DFT results

Si(111), with one H on each top Si atom, etch step (*Si)2Si(OH)2 + HF(g) → (*Si)SiF(OH)2 + *SiH (HF breaking the Si-Si back bond; once the site has reacted with 1 H2O), 1.15 nm² cell by transition-state theory on r2SCAN+rVV10 (remark: this method missed its lab check on barriers) -> log10 of the gas-surface reaction rate per open site in s⁻¹ at 1 Torr and 25 °C, gas phase as the initial state -13.1, log10 of the gas-surface reaction rate per open site in s⁻¹ at 1 Torr and 250 °C, gas phase as the initial state -6.5, log10 of the gas-surface reaction rate per open site in s⁻¹ at 1 Torr and 600 °C, gas phase as the initial state -2.8, base-10 logarithm of the forward rate constant in s⁻¹ at 25 °C, with the adsorbed state as the initial state -11.1, base-10 logarithm of the forward rate constant in s⁻¹ at 250 °C, with the adsorbed state as the initial state -1.0, base-10 logarithm of the forward rate constant in s⁻¹ at 600 °C, with the adsorbed state as the initial state 4.4
α-cristobalite SiO2(101) with 4.9 single silanols per nm², etch step (*O)2SiF2 + HF(g) → (*O)SiF3 + *OH (HF breaking the Si-O back bond, with a neighbouring group of the surface as the proton's relay; once the site has reacted with 1 HF), 1.63 nm² cell by transition-state theory on HSE06-D3(BJ)//r2SCAN+rVV10 (remark: r2SCAN+rVV10 missed its lab check on barriers) -> log10 of the gas-surface reaction rate per open site in s⁻¹ at 1 Torr and 25 °C, gas phase as the initial state -19.0, log10 of the gas-surface reaction rate per open site in s⁻¹ at 1 Torr and 250 °C, gas phase as the initial state -10.5, log10 of the gas-surface reaction rate per open site in s⁻¹ at 1 Torr and 600 °C, gas phase as the initial state -5.9, base-10 logarithm of the forward rate constant in s⁻¹ at 25 °C, with the adsorbed state as the initial state -16.9, base-10 logarithm of the forward rate constant in s⁻¹ at 250 °C, with the adsorbed state as the initial state -4.8, base-10 logarithm of the forward rate constant in s⁻¹ at 600 °C, with the adsorbed state as the initial state 1.6
H-terminated Si$_{0.5}$Ge$_{0.5}$(100)-(2×1) with one H per dimer atom, etch step (*Si)2Si(OH)2 + H2O(g) → (*Si)Si(OH)3 + *SiH (H2O breaking the Si-Si back bond; once the site has reacted with 1 H2O), 1.22 nm² surface cell, reaction at Si breaking its 2.36 Å bond, initial-state bond distances 1.64 Å (O), 1.65 Å (O), 2.36 Å (Si) and 2.36 Å (Si) by transition-state theory on rev-vdW-DF2//r2SCAN+rVV10 (remark: r2SCAN+rVV10 missed its lab check on barriers; one random arrangement of the alloy) -> log10 of the elementary-step rate per free surface site in s⁻¹ from the gas at p = 1 Torr and T = 25 °C -12.7, log10 of the elementary-step rate per free surface site in s⁻¹ from the gas at p = 1 Torr and T = 250 °C -6.6, log10 of the elementary-step rate per free surface site in s⁻¹ from the gas at p = 1 Torr and T = 600 °C -3.3, log10 of the forward rate constant (s⁻¹) at 25 °C, starting from the adsorbed reactant -9.7, log10 of the forward rate constant (s⁻¹) at 250 °C, starting from the adsorbed reactant -0.6, log10 of the forward rate constant (s⁻¹) at 600 °C, starting from the adsorbed reactant 4.2